We ran LDA (VWN) on a neutral In-site vacancy in Rh₇In (No. 225) (32-atom supercell) and found that its electronic density of states near the Fermi level (within about 0.4 eV) is 1.207 states/eV per atom.
When the (010) surface of Ba3In4Ge2 (C2/m) (4.8 Å film) is calculated with HSE06, the computed bandgap is 0.00 eV.
We ran LDA (VWN) on L12 Pt₃In and found that its electronic density of states near the Fermi level (within about 0.4 eV) is 0.716 states/eV per atom.
We ran MACE-MPA-0 (machine-learned potential) on SrAuP (No. 119) (remark: without LO-TO splitting) and found that its highest optical phonon frequency at Γ is 278 cm⁻¹.
When YScIn₂N₄ (No. 119) is calculated with PBEsol, the lowest ω_opt(Γ) (< 0 if imaginary) is 132.2 cm⁻¹, the mean electronic dielectric constant ε∞ is 9.656 and the n_avg (long-wavelength limit, mean over directions) is 3.107.
We ran TM on a neutral Ag-site vacancy (site 2 of 2) in Ag₂GaSnSe₄ (No. 82) (40-atom supercell) and found that its electronic density of states near the Fermi level (within about 0.4 eV) is 0.208 states/eV per atom.
When the (111) surface of NpH₂ (neptunium dihydride) (No. 225) (d_slab = 11.8 Å) is calculated with CHGNet 0.3.0 (machine-learned potential) (remark: not the ground state), the surface energy γ is 0.63 J m⁻².
When a neutral Sb-site vacancy in NaLi₂Sb (No. 225) (32-atom supercell) is calculated with r²SCAN, the mean outward NN displacement Δr around the defect is 0.045 Å and the maximum host-atom displacement is 0.045 Å.